DFT results

non-crystalline Al₂O₃ carrying 7.2 fluorine atoms per nm² of surface, intact adsorbed NF3, adsorbate coverage of 0.90 per nm²
functional: r²SCAN on r²SCAN+rVV10 geometries
remark: one small patch, and a learned potential made the glass; the surface is metastable, as it has a lower form; partly dissociated, with a bond stretched by over 18%; at best metastable, as a reacted form is lower
vacuum-level shift upon adsorption (vs. the adsorbate-free surface): -0.66 eV

α-cristobalite SiO2(101) with 2.4 OSiMe3 and 2.4 OH per nm², intact adsorbed acetylacetone (enol), coverage 0.61 per nm²
functional: r²SCAN on r²SCAN+rVV10 geometries
remark: one of several forms of this termination; at best metastable, as a reacted form is lower
vacuum-level shift upon adsorption (vs. the adsorbate-free surface): -0.55 eV

(2×1)-reconstructed Si(100) surface with each dimer atom capped by one Cl, reacted CF2 (inserted into a surface Si-Si bond), adsorbate coverage of 0.85 per nm²
functional: r²SCAN on r²SCAN+rVV10 geometries
remark: other products may be lower
vacuum-level shift upon adsorption (vs. the adsorbate-free surface): 0.14 eV

amorphous HfO₂ with 6.7 OH groups/nm², reacted CH2 (turned into CH3 (with H from the slab, on O)), adsorbate coverage of 0.84 per nm²
functional: r²SCAN on r²SCAN+rVV10 geometries
remark: one small patch, and a learned potential made the glass; other products may be lower
vacuum-level shift upon adsorption (vs. the adsorbate-free surface): -0.01 eV

β-Si₃N₄(0001) surface with 6.0 NH₂ and 6.0 NH groups per nm², adsorbed product of the step N-GaEt2* + NH3 → N-GaEt(NH2)* + C2H6 (earlier: GaEt3 binds at N-H and loses Et as C2H6), adsorbate coverage of 0.67 per nm²
functional: r²SCAN on r²SCAN+rVV10 geometries
remark: the product may have lower forms
vacuum-level shift upon adsorption (vs. the adsorbate-free surface): 0.29 eV